Calculations on the gas-phase TS for protolytic formation of Rh(CH3CH2O)F5 from RhF6 and CH3CH2OH with release of HF (quartet state) with ωB97X-D3(BJ) yield a length of the forming H–F bond of 0.94 angstrom and a forming-bond H-F Mayer BO of 0.92.